First-principles data

Calculations on HfZr3InBi (Amm2) with SevenNet-0 (machine-learned potential) yield a mixing energy relative to Hf4InBi and Zr4InBi in the Cmmm structure of -2.004 meV per atom.